Simulation summary

Within DFT-r2SCAN, Ba6CuAu (space group P-31c) (remark: metallic, and in good metals electrons carry most of the heat) is found to have a Pugh's ductility index (B/G) of 1.63, a P-wave velocity V_P of 2.31 km/s, a transverse speed of sound of 1.34 km/s, an average acoustic velocity of 1.49 km/s, a T_D of 118 K and a minimum lattice thermal conductivity κ_min of 0.20 W/(m K).